Computed values

crystal & space group & case & theory & remark & result \\
\hline
three-step CpMo(CO)2(NO)–O₂–H₂ sequence for thermal ALD of Mo on Mo(110) & - & doses: 10 Pa for 2 s then 100 Pa for 10 s then 100 Pa for 10 s, with 5 s purges & a mean-field microkinetic model on r2SCAN+rVV10//rev-vdW-DF2 (worse than guessing on published processes) & this model missed its lab check; the model has no sink for the precursor's carbon, so any that stays limits growth; saturation is unsure, as dense layers rebuild the surface; near this end, the cycles swing, perhaps falsely, and their mean is taken & lower bound of the atomic layer deposition temperature window, scanned over 50–400 °C 375 °C \\
aqueous conversion of [Mn(NH2OH)(OH)(H2O)4]⁺ (octahedral, sextet, ligand bound by 1 amine N, protonated at O on N) to [Mn(NH2O)(H2O)4]⁺ (trigonal bipyramidal, sextet, ligand bound by 1 O on N) & - & balanced by liquid water; ligand, in any protonation state: hydroxylamine & ωB97M-V/SMD//B3LYP-D4 with no outer waters & not checked against measurements & change in standard Gibbs free energy at 25 °C 27.1 kJ mol⁻¹ \\
the gas-phase reaction [B(OMe)3]2 → 2 B(OMe)3 & - & - & ωB97M-V//PBE0-D3(BJ) & not checked against measurements; the dimer is a loose pair & dissociation enthalpy (T = 298 K) 25.1 kJ mol⁻¹; ΔG (298 K, 1 bar) -25 kJ mol⁻¹; ΔG (500 K, 1 bar) -62 kJ mol⁻¹; ΔG (700 K, 1 bar) -99 kJ mol⁻¹ \\
TiO₂/SiO₂ superlattice (anatase structure, (001) orientation) & - & alternating layers 1 and 1 cation planes thick, no external stress, I-4m2 structure, ideal anatase setting with a ≤ b & r2SCAN+rVV10 & not checked against measurements & cell length a 3.592 angstrom; b-axis lattice constant 3.592 angstrom; c-axis length 9.258 angstrom; volume per f.u. 29.87 Å3 \\
amorphous SiO₂ surface with an OH density of 4.1 nm⁻² & - & dicarbonyl(cyclopentadienyl)(ethyl)ruthenium adsorbed on a full inhibitor layer of (dimethylamino)trimethylsilane (bound by SiMe3(NMe2) + H* → SiC3H9* + C2H7N; 2.8 per nm²), A = 1.45 nm² per cell & r2SCAN+rVV10 & one patch of a glass that a learned potential made; the slab has a lower form & minimum molecule–inhibitor H–H distance 2.24 angstrom; precursor Ru height above the top non-hydrogen atom of the undisturbed layer 1.0 angstrom; net molecular charge in the adsorbed state (Bader partitioning) -0.01 e \\
aqueous-phase Si–H hydrolysis by H2O in the Si(SiH₃)₂F-H cluster model of Si & - & model with 3 extra explicit waters, reacting associatively in pure water & DLPNO-CCSD(T)/CBS//B3LYP-D4 plus ωB97M-V/SMD solvation & this method missed its lab check & Gibbs free energy barrier at 25 °C (largest rise from the reactants or any preceding minimum) 89.3 kJ mol⁻¹; log10 of the Eyring rate constant per bond (s⁻¹) in pure water at 25 °C -2.9 \\
IGZO & P2/m, #10 & phosphorus incorporated on the oxygen sublattice (PO), ordered-cation model, O site with local environment In×3, Zn×1, mean 2.12 Å, N↑ − N↓ equivalent to 1 μB at q = +4 and 0 μB at q = +3 & HISS & it has rearranged away from the named sites; one charge is never the lowest (negative U); an unsure charge correction & mass-weighted atomic displacement between the relaxed +4 and +3 charge states 7.66 amu^½ Å; maximum ionic displacement between the +4 and +3 charge states 0.85 angstrom \\
hydroxyl-terminated m-HfO₂ (-111), 2.3 terminal plus 2.3 bridging OH per nm², at a HCl coverage of 4.6 per nm² & - & reaction HCl(g) → HCl(surface, split or whole), surface area of 1.31 nm² per cell & (RPA+rSE)@PBEsol//r2SCAN+rVV10 & not checked against measurements; rSE may overbind here & integral reaction energy at this coverage, averaged from zero coverage -1.50 eV \\
Ge(OH)₂F–SiH₃ + H2O (aqueous Ge–Si cleavage, SiGe cluster model) & - & in pure water, 3 extra waters treated explicitly, associative pathway other than the most favorable one found & ωB97M-V/C-PCM//B3LYP-D4 & this method missed its lab check; the vibrations don't confirm a saddle; ωB97M-V's barriers for Ge and SiGe are far above those from measured etch rates & Gibbs free energy barrier at 25 °C (largest rise from the reactants or any preceding minimum) 200.3 kJ mol⁻¹ \\
zinc-blende SiGe & F-43m, #216 & yttrium incorporated on the silicon sublattice (YSi), chemically ordered alloy, most stable configuration at every charge state & hybrid DFT (HSE06) & not checked against measurements & (0/+1) defect level above the top of the valence band 0.14 eV; pressure coefficient of ε(+1/0) − E_V 20 meV/GPa; d[E_C − ε(+1/0)]/dP -37 meV/GPa \\
(001) surface of tetragonal (P42/nmc) Hf0.5Zr0.5O2 & - & indexed on the primitive cell, with water at a chemical potential of -1.0 eV from a free molecule's energy at 0 K, lowest termination found & r2SCAN+rVV10 & this method missed its lab check & surface energy 1.14 J/m² \\
electron-attachment-induced cleavage of vapor-phase MoF₂(NH₂) into neutral MoF(NH₂) and the atomic fluorine anion & - & - & r2SCAN-D4//ωB97X-D3(BJ) & not checked against measurements & 0 K thermochemical limit for the reaction 2.25 eV \\
Ru(0001)-(2×2) with 0.25 ML of O in hcp sites & - & surface Ru atom (bonded to O and 9 Ru, and to I of the adsorbate; 1.1 Å below the adsorbate-free surface's top heavy atom; one of 3 alike) beside intact adsorbed HfI4, coverage = 0.99/nm2 & r2SCAN+rVV10 & partly dissociated, with a bond stretched by over 18%; a bond of the surface opens & Ru-O bond distance 2.02 angstrom; min. Ru-Ru bond distance 2.60 angstrom; largest bond length d(Ru–Ru) 2.81 angstrom; d(Ru–I_ads) 2.76 angstrom \\
B on Se's site in free-standing monolayer 2H-MoSe2 & - & - & hybrid DFT (HSE06) & such sites, shapes and spins missed their lab check & total spin magnetisation (q = -1) 0.0 Bohr magnetons; B–Mo bond length to the nearest neighbor (q = -1) 2.11 angstrom; q_Bader(B), charge state -1 -0.32 e \\
AuCu3-type In₃Y & - & - & r2SCAN + spin-orbit coupling + Boltzmann transport & the same calculation in r2SCAN missed its lab check & electron mean free path λ at 295 K, from the ρλ product and the phonon-limited resistivity 8.02 nm; λ_e (current-weighted, T = 295 K) 9.03 nm \\
zinc-blende GaSb & F-43m & interstitial As & r2SCAN+rVV10 with HSE06 band edges & a lower state may be missing & q_max (stable charge states) 1 e; lowest stable charge state -1 e \\
wurtzite zinc(II) oxide & P6₃mc, #186 & interstitial oxygen (Oᵢ), charge +1, spin 1/2, about C1 symmetry, nucleus: Zn with 4 O at 1.92 to 2.10 Å, 2.1 Å from the atom with the most spin & r2SCAN on HSE06 geometries & the isotropic part lacks core polarization & isotropic part of the zinc-67 hyperfine coupling -12.0 MHz; b(⁶⁷Zn) (hyperfine convention A∥ = a + 2b) 3.27 MHz \\
beta-silicon nitride & - & interstitial carbon atom (Cᵢ), charge +3, spin 1/2, about Cs symmetry, nucleus: Si with 4 N at 1.67 to 1.89 Å and 1 C at 2.18 Å, 2.18 Å from the atom with the most spin, mean of 2 alike & DD-PBE0 on HSE06 geometries & - & Voronoi spin population of the atom 0.007 electrons \\
the gas-phase ion-pair formation e⁻ + C5Me5H → C5Me5⁺ + H⁻ + e⁻ & - & parent molecule: pentamethylcyclopentadiene & r2SCAN-D4//ωB97X-D3(BJ) & not checked against measurements & 0 K thermochemical limit for the reaction 8.98 eV \\
aluminum antimonide & F-43m, #216 & 90° Shockley partial dislocation, Burgers vector 1/6⟨112⟩, line along ⟨110⟩, glide plane (111), core structure: glide set, with the single-period reconstruction, dipole array with cores 21 Å apart & dielectric-dependent r2SCAN hybrid on r2SCAN geometries & not checked against measurements; the cell has little or no gap, so it may not be converged; an electronic state is unsure & average line energy of the Al- and Sb-terminated dislocation cores, sum of core, elastic strain and fault terms 0.513 eV/Å \\
gaseous SH & - & name: sulfanyl radical & B2GP-PLYP-D3(BJ)//ωB97X-D3(BJ) & not checked against measurements & ionisation energy (vertical) 10.30 eV; AIE 10.29 eV; vertical electron affinity (VEA) 2.18 eV; anion vertical detachment energy 2.18 eV \\
the reaction W(OH)* → W* + OH* on W(110) & - & - & harmonic transition-state theory on RPBE//rev-vdW-DF2 & - & log10 of the forward rate constant in s⁻¹ at 200 °C 0.7; log10 of the forward rate constant in s⁻¹ at 300 °C 2.7; log10 of the forward rate constant in s⁻¹ at 400 °C 4.1; log10 of the reverse rate constant in s⁻¹ at 300 °C, per site at unit coverages 8.2 \\
Cu₂O(100) with 5.6 bridging OH/nm² (model of native copper oxide) & - & reaction O-H* + Ru(chd)(CO)3 → O-Ru(CO)3(chd·H)* (Ru(chd)(CO)3 = tricarbonyl(1,3-cyclohexadiene)ruthenium), A = 1.43 nm² per cell & optB88-vdW//r2SCAN+rVV10 & not checked against measurements & energy of the adsorbed products relative to the separated reactants -0.12 eV \\
Ag₂Ca & Imma, #74 & relaxed using the r2SCAN functional, a the shortest axis and c the longest & DFT (r2SCAN) & - & specific Sharvin conductance, (001) plane 0.478 ×10¹⁵ S/m²; specific Sharvin conductance, (100) plane 0.547 ×10¹⁵ S/m²; specific Sharvin conductance, (010) plane 0.414 ×10¹⁵ S/m²; specific Sharvin conductance, (110) plane 0.542 ×10¹⁵ S/m²; specific Sharvin conductance, (101) plane 0.541 ×10¹⁵ S/m²; specific Sharvin conductance, (011) plane 0.444 ×10¹⁵ S/m² \\
gaseous CHF2O⁺ & - & singlet, rearranged, cation of: difluoromethoxy radical & ωB97X-D3(BJ) & - & shortest C–F interatomic distance 1.257 angstrom; interatomic distance d(C-H) 1.894 angstrom; interatomic distance d(C-O) 1.248 angstrom \\
gas-phase reaction Co(acac)2 → Co(acac) + acac & - & acac: acetylacetonato & a collision-limit estimate on ωB97M-V//PBE0-D3(BJ) & not checked against measurements & upper bound on log10(k∞/s⁻¹) at 200 °C -27.6; upper bound on log10(k∞/s⁻¹) at 300 °C -19.2; upper bound on log10(k∞/s⁻¹) at 400 °C -13.2 \\
clean C54-TiSi₂(001) surface & - & tetrakis(dimethylamido)hafnium adsorbed, A = 1.57 nm² per cell & r2SCAN+rVV10 & not checked against measurements; the slab has a lower form & adsorption energy of the intact molecule, negative when bound -3.48 eV \\
clean Si(001)-2×1 & - & band of the wag of SiH2 bonded to Si (mixed with the wag of H bonded to two Si; one mode per cell) at the reacting site after the step Si2H6(g) → Si2H5* + H* (at the two atoms of one dimer (bare Si and bare Si)), 2.4 nm² cell & r2SCAN+rVV10 & the product may have lower forms & harmonic frequency 807 cm-1; harmonic wavenumber ν̃ of the deuterated analogue (D instead of H) 594 cm-1 \\
ScCl₃ + SiF₂ → Sc(SiClF₂)Cl₂ (insertion, gas phase) & - & - & PBE0-D3(BJ) on a saddle from the learned potential OrbMol-v2 & not checked against measurements; DFT didn't confirm this saddle & relative electronic energy of the singlet TS for step 2 of 2 (separated reactants taken as zero) -91.2 kJ mol⁻¹ \\
twin boundary on (31-42) in hcp Hf & - & - & RPBE & not checked against measurements; may depend on the cell's size; the boundary is a wide layer & work of separation 2.70 J m-2 \\
unimolecular gas-phase decomposition of MoBr(CO)₂ to MoBr(CO) + CO & - & - & r2SCAN-D4//ωB97X-D3(BJ) & not checked against measurements; a ground state's spin is unsure & bond strength (BDE, 0 K) 1.54 eV \\
gas-phase dissociative electron attachment e⁻ + Zr(MeCp) → Zr⁻ + MeCp & - & - & PBE0-D3(BJ)//ωB97X-D3(BJ) & not checked against measurements; a ground state's spin is unsure; an atom's spin-orbit lowering may be too small & 0 K thermochemical limit for the reaction 3.75 eV \\